First-principles data

* CuMnAl$_{2}$ (space group P4/mmm, No. 123), (110) facet, 4.0 Å thin film: r2SCAN theoretical band gap 0.0 eV
* W$_{3}$S$_{4}$Se$_{2}$ (space group Cm, No. 8): PET-OMAD-S+D3(BJ) (machine-learned potential) shear modulus (Hill average) 52.11 GPa, Young's modulus (Hill average) 127.3 GPa, Poisson's ratio (Hill average) 0.222
* ordered GaAs$_{0.25}$P$_{0.75}$ (space group P$\bar{4}$3m, No. 215), neutral gallium monovacancy, 32 atoms per supercell: LDA (remark: doubtful: the moment doesn't fit the electron count, so bands are partly filled on this k-mesh) net spin moment of the cell 1.77 μB, largest spin moment on one atom 0.312 μB
* bcc Fe (space group Im-3m), (110) surface, 17.7 Å film: PBE (remark: doubtful: it includes the strain energy of another functional's geometry) surface energy 2.5 J/m2 [expt.: Fe (bcc, Im-3m): mean surface energy 2.1 J/m²]